Simulation summary

Ba4AlGe3 in Pmm2, No. 25 was studied in r²SCAN, where its mean atomic volume equals 34.2 A^3/atom.
Pt3Se4 in Fd-3m, No. 227 was studied in r²SCAN, where its bulk modulus B0 equals 118 GPa.
TaCo3Ga2 in P-3m1, No. 164 was studied in r²SCAN, where its D(EF) with spin-orbit interaction equals 0.21 per eV per atom.
ZnVCl4 in P2/m, No. 10 was studied in r2SCAN+U+rVV10 shifted to the HSE06 gap, where its direct absorption onset at α = 1 μm⁻¹ equals 4.22 eV, its calculated E_onset − Eg equals 0.35 eV, its direct absorption onset at α = 10 μm⁻¹ equals 4.66 eV, its α at 589 nm (direct transitions only) equals 0.00 per μm and its photovoltaic efficiency limit of a 0.5 μm film from direct optical transitions equals 0.0 %.
Within r2SCAN+rVV10, BaLa3S4 in P63/mmc, No. 194 is found to have a λ at the reflectance dip of 540 nm and a minimum reflectance of the dip of 9 %.
Within r²SCAN, SrAl3 in Pmmn, No. 59 is found to have a mean Bader charge on strontium atoms of 1.25 e and a mean Bader charge on aluminum atoms of -0.42 e.
Within r²SCAN, AlCrS3 in Pnma, No. 62 is found to have a calculated E_gap of 2.09 eV.
Within r2SCAN+U+rVV10, Tl2InVCl6 in P-1, No. 2 is found to have a mean atomic volume of 27.6 A^3/atom.
TlAg2AsCl6 in R3, No. 146 was studied in r2SCAN+rVV10 shifted to the HSE06 gap, where its n∞ equals 2.11, its high-frequency relative permittivity equals 4.44, its n(589 nm) equals 2.20, its Δn(λ → ∞) equals 0.006, its optical anisotropy Δn (589 nm) equals 0.009 and its Abbe value equals 17.
CoV3O8 in P1, No. 1 was studied in r2SCAN+U, where its formation energy from the elements equals -2.17 eV/atom.
PuNH in F-43m, No. 216 was studied in r²SCAN, where its magnetization equals 1.23 T.
NdPd2O4 in I41/a, No. 88 was studied in r²SCAN, where its stiffness matrix element C16 equals 30.0 GPa.